Calculations on filled skutterudite LaRu4As12 (space group #204) with PBEsol yield a formation energy of -0.51 eV per atom.

With PBE, we obtain for Hf3Si3N8 (space group #174) a formation energy of -1.14 eV per atom.

With SevenNet-l3i5 (machine-learned potential), we obtain for Ba2TiRuO6 (space group Fm-3m) (started as Fm-3m) a formation energy of -2.42 eV per atom.

With SevenNet-l3i5 (machine-learned potential), we obtain for SiGeP2O (space group P21) a formation energy of -0.59 eV per atom.

With rSCAN, we obtain for In4TeSeS2 (space group P3m1) (remark: doubtful: it includes the strain energy of another functional's geometry) a formation energy of -0.60 eV per atom.

With SevenNet-l3i5 (machine-learned potential), we obtain for Pt3Zn3SnSb (space group #25) a formation energy of -0.28 eV per atom.

With PBEsol, we obtain for ordered Na0.5Li0.5BH4 (space group #38) a formation energy of -0.30 eV per atom.

With PBE+D3(BJ), we obtain for ordered VSnS3.5Se0.5 (space group #156) a formation energy of -0.65 eV per atom.

Calculations on Hf4Si3Ge (space group Cmmm) with PET-OMAD-S (machine-learned potential) yield a formation energy of -0.53 eV per atom.

Calculations on HfCr3N4 (space group #221) with SevenNet-l3i5 (machine-learned potential) (remark: not the ground state) yield a formation energy of -0.74 eV per atom.

With PBEsol, we obtain for In3P2As (space group #156) a formation energy of -0.20 eV per atom.

With LDA, we obtain for TaMoSe4 (space group #187) (remark: doubtful: it includes the strain energy of another functional's geometry) a formation energy of -0.77 eV per atom.